First-principles data

[DFT-PBEsol] tetragonal Bi2Ga2InP [I-4m2, tetragonal]: formation energy from the elements = 0.0 eV atom⁻¹
[DFT-PBEsol] tetragonal Al2IrRh [P4/mmm, tetragonal]: formation energy from the elements = -1.0 eV atom⁻¹
[PET-OMAD-S (machine-learned potential)] Sn5Si3 [P-43m]: formation energy from the elements = 0.1 eV atom⁻¹
[SevenNet-l3i5 (machine-learned potential)] cubic AlGa2Zr [Fm-3m, cubic]: formation energy from the elements = -0.2 eV atom⁻¹